According to a collision-limit estimate on CCSD(T)//PBE0-D3(BJ) with Lindemann falloff, the gas-phase reaction Ru(cymene)(tmm) → Ru(tmm) + cymene (cymene: p-cymene, tmm: trimethylenemethane) (remark: not checked against measurements) has a log10 of an upper bound on the rate constant in s⁻¹ (300 °C, in 100 Pa of N2) of -10.4.
At the scalar-relativistic ωB97M-V level, the zirconium–tellurium neutral-atom pair in isolation (lowest electronic state found, relative to the separated-atom limit) (remark: not checked against measurements) shows an interaction energy (0.8 Å apart) of 610.5 eV, an interaction energy (0.9 Å apart) of 383.7 eV, an interaction energy (1 Å apart) of 252.1 eV, an interaction energy (1.1 Å apart) of 170.2 eV, an interaction energy (1.2 Å apart) of 116.3 eV and an interaction energy (1.3 Å apart) of 79.56 eV.
According to r²SCAN, Sn_La in hexagonal La2O3 in P-3m1 (charge state -1) has a Bader charge of O (one atom 2.2 Å from the defect's centre) of -1.37 e, a Bader charge of O (mean over 3 atoms 2.3 Å from the defect's centre) of -1.37 e, a Bader charge of O (one atom 3.1 Å from the defect's centre) of -1.41 e, a Bader charge of O (mean over 2 atoms 3.2 Å from the defect's centre) of -1.41 e, a Bader charge of La (mean over 3 atoms 3.7 Å from the defect's centre) of 2.08 e and a Bader charge of O (one atom 3.8 Å from the defect's centre) of -1.37 e.
At the transition-state theory on optB88-vdW//r²SCAN+rVV10 level, the reaction Hf(NMe2)4 → C8H23HfN4* + H* (by C-H scission; Hf(NMe2)4 = tetrakis(dimethylamido)hafnium) at a full inhibitor layer of CF3COOH (bound by CF3COOH → C2O2F3* + ½ H2; 6.1 per nm²) on bare Cu(111) (1.48 nm² cell, gas at 10 Pa) (remark: not checked against measurements; a higher saddle may lie on the way; a surface atom is drawn up, over an unknown barrier; an unconfirmed saddle; the inhibitors move aside, over an unknown barrier; with estimated vibrations) shows a log10 of the reaction probability per collision (250 °C) of -26.7.
According to HSE06 ΔSCF on r²SCAN geometries, an O atom (neighbours Ga at 1.83 Å (which has 4 O), Ga at 1.92 Å (5 O), Ga at 1.99 Å (3 O); 3.23 Å from the defect) at an O vacancy (charge 0; the missing O was bonded to 3 Ga; nearest metals Ga at 1.6 Å, Ga at 1.6 Å, Ga at 3.0 Å, Ga at 3.1 Å and Ga at 3.8 Å) in Ga2O3 (amorphous) (remark: not checked against measurements; a learned potential made the glass) has a core-level O 1s binding-energy shift (relative to its element's mean in the defect-free film) of 0.32 eV.
According to r²SCAN+rVV10, lanthanum-doped wurtzite GaN (16.7% of cation sites) ((0001) thin film under +2% biaxial strain, one quasirandom Ga40La8N48 supercell) has a volume per cation site of 25.99 Å³, a c/a ratio of 1.556, a mean internal parameter u of 0.3861 and a mean in-plane stress (positive if tensile) of 5.9 GPa.
At the r²SCAN level, HfOsSi in P-62m shows a lattice constant a of 6.600 Å and a lattice constant c of 3.720 Å.
According to LAK on r²SCAN geometries, an O atom (bonded to 4 Zn; 3.06 Å from the defect) at an O vacancy (charge 0; the missing O was bonded to 1 Ga and 2 Zn; nearest metals Zn at 1.5 Å, Ga at 1.6 Å, Zn at 1.8 Å, Zn at 3.4 Å and In at 3.6 Å) in amorphous In-Ga-Zn-O (In:Ga:Zn = 1:1:4) (remark: such values missed their lab check; a learned potential made the glass) has a quadrupole coupling C_Q of ¹⁷O of -1.56 MHz.
At the r²SCAN+rVV10 level, the reaction Hf* + 4 F* + 2 Hhfac(g) → Hf vacancy + HfF2(hfac)2(g) + 2 HF(g) at a top Hf atom (originally bonded to 6 F) on amorphous-phase HfOF2 (1.39 nm² surface cell) (remark: this method missed its lab check on which materials etch; one site of one small amorphous model) shows an overall reaction energy per atom removed of 2.42 eV.
According to PBEsol on r²SCAN geometries, Ta_Ru in AlRu in Pm-3m (remark: not checked against measurements) has a solution energy (against bulk Ta and bulk Ru) of 0.69 eV.
At the r²SCAN+rVV10 level, tetragonal (P4mm) BaTiO3(001) sandwiched between short-circuited Au(001) electrodes (17 cation planes thick, ending in BaO, fcc Au strained to fit the film, abrupt single-domain model) (remark: the same calculation in HSE06 missed its lab check) shows an electron barrier (interface that the polarization points away from) of 1.40 eV, an electron barrier (interface that the polarization points toward) of 0.91 eV, a hole barrier (interface that the polarization points away from) of 0.82 eV and a hole barrier (interface that the polarization points toward) of 1.31 eV.
At the B3LYP-D4/C-PCM with 12 explicit outer waters level, the water-solvated [RuF4(H2O)2] complex (octahedral, S = 1) shows a mean bond length from Ru to F of 1.928 Å, a mean bond length from Ru to water of 1.999 Å, a number of hydrogen bonds donated to the outer waters of 4 and a number of hydrogen bonds accepted from the outer waters of 4.
According to r²SCAN+rVV10//rev-vdW-DF2, the reaction Ti(CH3CH(CH3)OH)(CH3CH(CH3)O)3N* → Ti(CH3CH(CH3)O)3N* + CH3CH(CH3)OH* on N/Ti-terminated TiN(100) (remark: this method puts whole depositions too far uphill) has a reaction energy (each species adsorbed separately) of 0.11 eV.
According to RPBE ΔSCF on r²SCAN+rVV10 geometries, an O atom (in C3NiO3; bonded to C; one of 3 alike) of reacted Ni(CO)4 (split into C3NiO3 (on Ni and Si) and CO (on Ni)) on bare NiSi(010), in the setting Pnma, whose b is the shortest axis (coverage 0.89 per nm²) (remark: not checked against measurements; the thin slab distorts; the surface is metastable, as it has a lower form; other products may be lower) has a core-level O 1s binding-energy shift (relative to O bonded to C in gaseous Ni(CO)4, after adding the adsorbate-free surface's work function) of -2.77 eV.
At the CCSD(T)//ωB97X-D3(BJ) level, the gas-phase dissociative electron attachment e⁻ + InMe2(SiH3) → InMe(SiH3) + CH3⁻ (remark: not checked against measurements) shows a thermochemical threshold energy at 0 K of 2.62 eV.
At the DLPNO-CCSD(T)/CBS//B3LYP-D4 plus ωB97M-V/SMD solvation level, the aqueous reaction Si(NH2)3(OSiH3) + H2O → Si(OH)(NH2)3 + SiH3(OH) (undissociated molecules at 1 mol/L in pure water, no explicit solvent) (remark: checked against only a few measurements) shows a Gibbs energy of reaction at 25 °C of 8.6 kJ/mol.
According to r²SCAN+rVV10//rev-vdW-DF2, H atom transfer from adsorbed CH2CHCH to the Si-terminated TaSi2(10-12) surface, leaving CHCHCH* (remark: not checked against measurements) has a reaction energy (each species adsorbed separately) of -0.47 eV.
At the LDA + Kubo-Greenwood on PBEsol geometries level, C atoms randomly occupying interstitial sites in Ir in Fm-3m (5.8 defects per 100 lattice sites, static lattice, directionally averaged) (remark: not checked against measurements; spin-orbit coupling, which is left out, would probably raise it) shows a residual resistivity of 11.9 μΩ cm and a residual resistivity per defect concentration of 2.1 μΩ cm per % of sites.
At the r²SCAN level, a Zn atom (bonded to 4 O; to 3 O without the defect; 2.74 Å from the defect) at interstitial H (charge +1; as a hydroxyl; nearest metals In at 2.6 Å, In at 2.7 Å, In at 2.7 Å, Zn at 2.7 Å and Zn at 3.6 Å) in amorphous InGaZnO4 of low density (5.24 g/cm³) (remark: not checked against measurements; a learned potential made the glass; without the cell's charged background, about 0.2 eV higher per unit of positive charge; with the core hole its sign may differ) shows an initial-state Zn 1s binding-energy shift (relative to its element's mean in the defect-free film) of 0.45 eV and an initial-state Zn 1s binding-energy shift (relative to the same atom without the defect) of 0.12 eV.
At the PBE0-D3(BJ)/SMD//B3LYP-D4 level, the Ge-O bond-breaking step in wet etching of GeO2 (modeled by the Ge(OH)F2-OGe(OH)3 cluster) by liquid water (pure water, 3 explicit water molecules added, via the associative pathway) (remark: this method missed its lab check) shows a Gibbs energy of the fourth intermediate relative to the separated reactants (adduct, 25 °C) of 11.3 kJ/mol, a Gibbs energy of the fifth transition state relative to the separated reactants (Ge-O breaks, 25 °C) of 12.1 kJ/mol and a Gibbs energy of the product complex relative to the separated reactants (25 °C) of -7.4 kJ/mol.
According to HSE06, interstitial H inside the layer in free-standing monolayer 1T-ZrS2 (remark: depends on the cell's size; the same atoms are lower as another defect; not checked against measurements) has a formation energy when neutral (from H2 gas) of 1.81 eV.
At the harmonic transition-state theory on RPBE//rev-vdW-DF2 level, the reaction Ru(EtCp)* → Ru(cyclo[C(CH2CH2)CHCHCHCH])* + H* on Ru(10-11) shows a log10 of the forward rate constant in s⁻¹ (200 °C) of 4.8, a log10 of the forward rate constant in s⁻¹ (300 °C) of 6.1, a log10 of the forward rate constant in s⁻¹ (400 °C) of 7.0 and a log10 of the backward rate constant in s⁻¹ (300 °C, per site at unit coverages) of 6.9.
At the transition-state theory with Eckart tunneling on r²SCAN-D4//ωB97X-D3(BJ) level, the gas-phase silylation Ta(CH3)3Cl2 + SiH4 → Ta(SiH3)(CH3)3Cl + HCl (remark: not checked against measurements) shows a log10 of the rate constant in cm³ molecule⁻¹ s⁻¹ (100 °C, high-pressure limit) of -39.2, a log10 of the rate constant in cm³ molecule⁻¹ s⁻¹ (200 °C, high-pressure limit) of -33.5, a log10 of the rate constant in cm³ molecule⁻¹ s⁻¹ (300 °C, high-pressure limit) of -29.8 and a log10 of the rate constant in cm³ molecule⁻¹ s⁻¹ (400 °C, high-pressure limit) of -27.1.
At the HSE06 level, the oxygen vacancy with added hydrogen near the interface between Al2O3 and (001) silicon (0.2 Å into the amorphous Al2O3 from interface 1, the upper (001) face of Si against Al2O3) (remark: one site in one model; its depth differs with its charge) shows a net spin moment (charge state -1) of 0.00 μB, a length of the H atom's shortest bond, to Al (charge state -1) of 1.74 Å and an intrinsic atomic orbital (IAO) charge of the H atom (charge state -1) of -0.23 e.